{"formula": "low-density a-InGaZnO₄ model with ρ = 5.53 g·cm⁻³", "case": "O atom (bonded to 2 In and 1 Zn; 3.96 Å from the defect) at interstitial H (charge -1; as H on metal; nearest metals Ga at 1.5 Å, Ga at 2.5 Å, Zn at 2.8 Å, Ga at 3.3 Å and Ga at 3.4 Å)", "xc": "HSE06 on r2SCAN geometries", "remark": "such values missed their lab check; a learned potential made the glass; usually not the lowest form at this charge; includes a lasting rearrangement of the glass", "C_Q(¹⁷O) [MHz]": 5.37}